We ran r2SCAN on AsTeTi2 (P-6m2) and found that its formation enthalpy is -0.85 eV/atom.
When As2Ca3GaNaTe2 (P2_1/c) is calculated with r2SCAN+rVV10, the formation enthalpy is -1.31 eV/atom.
We ran r2SCAN+U on orthorhombic chromium orthovanadate and found that its formation enthalpy is -2.37 eV/atom.
We ran r2SCAN on Cr3Se4 (Fd-3m) and found that its formation enthalpy is -0.80 eV/atom.
When CsLiSn2 (P1) is calculated with r2SCAN+rVV10, the formation enthalpy is -0.36 eV/atom.
When AsHf13Lu3Te31 (P3m1) is calculated with r2SCAN, the formation enthalpy is -1.01 eV/atom.
When Ti16Ru15Cu (Fm-3m) is calculated with r2SCAN, the formation enthalpy is -0.78 eV/atom.
We ran r2SCAN on Mo3O22V4W (P1) and found that its formation enthalpy is -2.26 eV/atom.
We ran r2SCAN on Mg3Mo2F12 (P-421m) and found that its formation enthalpy is -3.21 eV/atom.
When TaSe2 (Ama2) is calculated with r2SCAN+D4, the formation enthalpy is -0.94 eV/atom.
When KO5TeV (P2_1/c) is calculated with r2SCAN+rVV10, the formation enthalpy is -2.04 eV/atom.
We ran r2SCAN on Ir2MgP2 (I4/mmm) and found that its formation enthalpy is -0.51 eV/atom.